Sr2Ir3CuGe4 in #115 by r2SCAN => states at the Fermi level 0.53 per eV per atom
ZrTa4Mn5 in #123 by r2SCAN => shear modulus 112 GPa, Young's modulus 289 GPa, Poisson ratio 0.29, density 12.5 g/cm³, hydrostatic bulk modulus 230 GPa, universal anisotropy index 0.60
Y2MoO5 in #62 by r²SCAN+U => electrons per atom (filled shells, Y 4d) 1.2, band centre from the valence band top (filled shells, Y 4d) -4.27 eV, electrons per atom (filled shells, Mo 4d) 3.7, band centre from the valence band top (filled shells, Mo 4d) -3.83 eV, electrons per atom (filled shells, O 2p) 4.9, band centre from the valence band top (filled shells, O 2p) -3.74 eV
Sr8AsP5 in I-4 by r²SCAN+rVV10 => formation energy -1.2 eV per atom
CuIn5S8 in #5 by r2SCAN => energy above hull 37 meV/atom, cohesive energy 3.52 eV/atom, density 4.26 g/cm³; vs lab value: Cu0.5In2.5S4 (alloy, spinel, Fd-3m): density 4.85 g/cm³ (X-ray density)
Hf2Ni9Sn in #123 by r2SCAN => mean Bader charge (Hf) 1.60 e, mean Bader charge (Ni) -0.42 e, mean Bader charge (Sn) 0.56 e
PbMnIrO6 in #163 by HSE06 => computed band gap 0.7 eV
Na2CrO4·4H2O in P21/c by r²SCAN shifted to the HSE06 gap => onset of direct absorption at 1 per μm 4.75 eV, computed onset above band gap 0.02 eV, onset of direct absorption at 10 per μm 4.76 eV, direct absorption at 589 nm 0.00 per μm, efficiency of an ideal solar cell 0.5 μm thick by direct absorption 0.0 %